* a-InGaZnO (In:Ga:Zn = 2:1:3), Ga atom (bonded to 5 O; to 4 O without the defect; 3.83 Å from the defect) at interstitial H (charge -1; as H on metal; nearest metals Zn at 1.6 Å, Zn at 1.7 Å, Zn at 2.8 Å, Zn at 2.8 Å and Ga at 3.0 Å): HSE06 on r²SCAN geometries (remark: such values missed their lab check; a learned potential made the glass; usually not the lowest form at this charge) ⁷¹Ga NMR quadrupolar coupling parameter C_Q 15.0 MHz
* amorphous In-Ga mixed oxide with a molar In-to-Ga ratio of 1:5, Ga atom (bonded to 4 O at 1.82 to 1.84 Å), quenched sample no. 6, free of defects: r²SCAN with semicore states (remark: such values missed their lab check; a learned potential made the glass) ⁷¹Ga NMR quadrupolar coupling parameter C_Q -11.4 MHz
* amorphous In-Ga mixed oxide with a molar In-to-Ga ratio of 1:2, Ga atom (bonded to 5 O; 3.87 Å from the defect) at an O vacancy with one H 2.3 Å away (charge -1; as H on metal; the missing O was bonded to 1 In and 3 Ga; the metals nearest to the vacant site are Ga at 1.6 Å, Ga at 1.7 Å, Ga at 2.3 Å, In at 2.7 Å and Ga at 3.3 Å): HSE06 on r²SCAN geometries (remark: such values missed their lab check; a learned potential made the glass; metals trap two of the electrons, and in HSE06 such forms are almost never as stable as charge +1) ⁷¹Ga NMR quadrupolar coupling parameter C_Q 12.7 MHz
* non-crystalline Ga2O3, Ga atom (bonded to 5 O; to 4 O without the defect; 3.50 Å from the defect) at an O vacancy holding one H (charge +1; as H on metal; the missing O was bonded to 3 Ga; nearest metals Ga at 1.7 Å, Ga at 1.9 Å, Ga at 2.3 Å, Ga at 3.0 Å and Ga at 3.7 Å): r²SCAN (remark: such values missed their lab check; a learned potential made the glass) ⁷¹Ga NMR quadrupolar coupling parameter C_Q -20.5 MHz, asymmetry parameter η of the electric field gradient tensor 0.62
* a-InGaZnO (In:Ga:Zn = 3:2:1), Ga atom (bonded to 4 O at 1.81 to 1.86 Å), quenched sample no. 7, free of defects: LAK on r²SCAN geometries (remark: such values missed their lab check; a learned potential made the glass; the sign means little, as η is near 1) ⁷¹Ga NMR quadrupolar coupling parameter C_Q -8.9 MHz
* a-InGaZnO (In:Ga:Zn = 2:3:1), Ga atom (bonded to 5 O; 3.53 Å from the defect) at an O vacancy with one H 2.9 Å away (charge -1; as H on metal; the missing O was bonded to 1 In and 2 Ga; the metals nearest to the vacant site are Ga at 1.4 Å, Ga at 1.6 Å, In at 2.2 Å, Ga at 2.8 Å and Ga at 3.5 Å): r²SCAN (remark: such values missed their lab check; a learned potential made the glass; metals trap two of the electrons, and in HSE06 such forms are almost never as stable as charge +1) ⁷¹Ga NMR quadrupolar coupling parameter C_Q -26.8 MHz, asymmetry parameter η of the electric field gradient tensor 0.10
* amorphous Ga-Zn mixed oxide with a molar Ga-to-Zn ratio of 5:1, Ga atom (neighbours O at 1.83, 1.83 and 1.88 Å; H at 1.62 and 2.17 Å; nearest metal Ga at 3.05 Å; 1.62 Å from the defect) at an O vacancy holding two H (charge 0; as two H on metals; the missing O was bonded to 3 Ga; nearest metals Ga at 1.7 Å, Ga at 1.9 Å, Ga at 2.3 Å, Ga at 3.3 Å and Ga at 3.4 Å): r²SCAN (remark: such values missed their lab check; a learned potential made the glass) ⁷¹Ga NMR quadrupolar coupling parameter C_Q 18.8 MHz, asymmetry parameter η of the electric field gradient tensor 0.48
* amorphous Ga-Zn mixed oxide with a molar Ga-to-Zn ratio of 1:2, Ga atom (bonded to 4 O; 3.12 Å from the defect) at interstitial H (charge -1; as H on metal; nearest metals Ga at 1.5 Å, Ga at 2.6 Å, Zn at 2.9 Å, Zn at 3.0 Å and Ga at 3.1 Å): HSE06 on r²SCAN geometries (remark: such values missed their lab check; a learned potential made the glass; usually not the lowest form at this charge; includes a lasting rearrangement of the glass; the sign means little, as η is near 1) ⁷¹Ga NMR quadrupolar coupling parameter C_Q 13.4 MHz